First-principles data

Cd2HgTe3 (No. 31)
functional: HSE06
computed band gap: 0.85 eV

Nb3Ta2Zr (110) surface (No. 123), 9.3 Å film
functional: HSEsol
computed band gap: 0.00 eV

NbPd5Si (No. 65)
functional: r²SCAN
computed band gap: 0.00 eV

HfZrSSe3 (Cm), sheet, 2 layers
functional: rVV10
computed band gap: 0.58 eV

As2Ga2InSb (100) surface (No. 44), 8.4 Å film
functional: r²SCAN
computed band gap: 1.16 eV

MoW8 (110) surface (No. 139), 13.4 Å film
functional: HSE06
computed band gap: 0.00 eV

As2CaY2 (100) surface (No. 127), 11.6 Å film
functional: vdW-DF-cx
computed band gap: 0.00 eV

CdHgMg2Se4 (No. 8)
functional: r2SCAN+rVV10+SOC
computed band gap: 1.29 eV

AgPdTi8Zn2 (No. 139)
functional: r2SCAN+D3(BJ)
computed band gap: 0.00 eV

Cu4NiPt4, film, in (001) orientation,, about 7 Å thick (on the ordered crystal's own axes), with Ag for the outermost Cu
functional: HSE06
computed band gap: 0.00 eV

CrN4V2Zr (No. 47)
functional: HSE06
computed band gap: 0.00 eV

TiAuAl (P-6m2), (11-20) surface, 10.9 Å film
functional: r²SCAN
computed band gap: 0.00 eV

YCu3P2 (C2/m)
functional: HSEsol
computed band gap: 0.00 eV

C2Hf3NbSi2 (11-20) surface (No. 156), 6.4 Å film
functional: optB88-vdW
computed band gap: 0.00 eV

Ga2OSc4, film, in (100) orientation,, about 8 Å thick (on the ordered crystal's own axes)
functional: HISS
computed band gap: 0.00 eV

C2InSZr4 (No. 187)
functional: HSE06
computed band gap: 0.00 eV